Simulation summary

Formula	Space group	System	Functional	Remark	Highest phonon wavenumber at q = 0 (without LO–TO splitting) [cm-1]
AgGaTe2	R3m	-	DFT-PBEsol	without LO-TO splitting	213
SnMg3O	Pm-3m	-	PET-OMAD-S (machine-learned potential)	without LO-TO splitting	321
GaTi2N	R-3m	-	PET-OMAD-S (machine-learned potential)	without LO-TO splitting	615
Si3C	P-3m1	-	DFT-r2SCAN	without LO-TO splitting	737
Al2B2P3Sb	R3m	-	DFT-r2SCAN	without LO-TO splitting	747
Ba6InGaO10	I-42m	-	CHGNet 0.3.0 (machine-learned potential)	without LO-TO splitting	545
AgPd3Hf2	P4mm	+0.5% uniaxial strain along [001]	PET-OMat-S (machine-learned potential)	without LO-TO splitting	176
PbCdSn2Se4	P2/m	-	BEEF-vdW	without LO-TO splitting	145
Ru4Ti4C3N	I4mm	-	DFT-PBEsol	without LO-TO splitting	702
InCl2Br	C2/m	+3% shear strain between [010] and [001]	HSE06+D3	without LO-TO splitting	280
Cu2SiSe3	Cmc2_1	-	PET-OMAD-S (machine-learned potential)	without LO-TO splitting	417
NiAu2CuSn2	Immm	+2.25% uniaxial strain along [001], other dimensions held	PET-OMat-S (machine-learned potential)	without LO-TO splitting	170